Computed values

In3PAs2 (Immm) by MACE-MPA-0 (machine-learned potential) -> cell volume per atom 22.6 Å³ per atom
SrAg2S2 (C2/c) by PBEsol (remark: doubtful: it relaxed to a cell whose proportions differ from the given one's by over 8%) -> average electron effective mass 0.24 m0